amorphous Cu80Al20, melt-quenched by DFT-PBEsol (remark: one sample is partly crystalline; a learned potential made the glass) => minimum Al–Al pair distance r_min 2.51 Å, Al–Cu distance of closest approach 2.32 Å, minimum Cu–Cu pair distance r_min 2.29 Å
NbC (niobium carbide) (space group Fm-3m), cleavage fracture on (100) planes, cut between atomic planes 2.24 Å apart, with Nb and C outermost on both sides by DFT-r2SCAN => energy per unit area to pull the two half-crystals rigidly apart by 0.15 Å 0.186 J/m^2, energy per unit area to pull the two half-crystals rigidly apart by 0.3 Å 0.598 J/m^2, energy per unit area to pull the two half-crystals rigidly apart by 0.4 Å 0.916 J/m^2, energy per unit area to pull the two half-crystals rigidly apart by 0.45 Å 1.076 J/m^2, energy per unit area to pull the two half-crystals rigidly apart by 0.6 Å 1.542 J/m^2, energy per unit area to pull the two half-crystals rigidly apart by 0.8 Å 2.084 J/m^2
amorphous multicomponent oxide with In, Ga and Zn cations in a mole ratio of 2:1:2, In atom (bonded to 6 O; 3.83 Å from the defect) at interstitial H (charge -1; as H on metal; nearest metals In at 1.9 Å, In at 2.0 Å, Zn at 3.1 Å, Zn at 3.3 Å and Zn at 3.5 Å) by DFT-r2SCAN (remark: such values missed their lab check, which had only other elements; a learned potential made the glass; usually not the lowest form at this charge; includes a lasting rearrangement of the glass) => ¹¹⁵In NQCC (C_Q) 311 MHz, EFG asymmetry parameter η 0.75
molecular O2 at an interstitial site in a-InGaZnO4 with a reduced density of 5.24 g/cm³, at a site beside a void where it rests at charge 0 as a triplet O2 molecule, with O bonded to no metal, and O bonded to Zn at 2.40 Å, Fermi level at the conduction band minimum, against O2 gas by HSE06 (relaxed in HSE06) (remark: a learned potential made the glass; not checked against measurements, and a related check on crystals missed; without dispersion; one site in one model) => defect formation energy, q = 0 0.18 eV, defect formation energy, q = -1 -0.42 eV, defect formation energy, q = -2 -0.62 eV